First-principles data

OH-terminated α-cristobalite SiO2(101) with 4.9 single Si-OH groups per nm², band of the Si-O stretch of OH bonded to Si (mixed with the motion of the slab's own bonds; the lower in wavenumber of 2 such; one mode per cell) at the reacting site before the step Hf-O-H* + SiMe3(NMe2) → Hf-O-SiMe3* + HNMe2 (earlier: HfCl4 binds at O-H and loses Cl as HCl, then H2O replaces the grafted group's Cl with OH, releasing HCl (three times)), in-plane cell area of 1.6 nm²
functional: DFT (PBEsol)
average length of the bonds undergoing the stretching vibration: 1.640 Å